- orthorhombic ZrSnO4 (Cmmm): r²SCAN, quasi-harmonic to first order mean linear thermal expansion at 300 K by r2SCAN 3.2 10⁻⁶/K, mean linear thermal expansion from 300 to 1000 K by r2SCAN 4.4 10⁻⁶/K, mean Grüneisen parameter at 300 K by r2SCAN 0.77, thermal pressure coefficient at 300 K by r2SCAN 1.94 MPa/K
- cubic zinc(II) oxide (F-43m): r²SCAN, quasi-harmonic to first order mean linear thermal expansion at 300 K by r2SCAN 3.7 10⁻⁶/K, mean linear thermal expansion from 300 to 1000 K by r2SCAN 5.2 10⁻⁶/K, mean Grüneisen parameter at 300 K by r2SCAN 0.58, thermal pressure coefficient at 300 K by r2SCAN 1.63 MPa/K; vs measured: ZnO (P63mc): linear thermal expansion coefficient = 3 10⁻⁶/K (ceramic, 298 K, 0.5% porosity), Grüneisen parameter = 0.81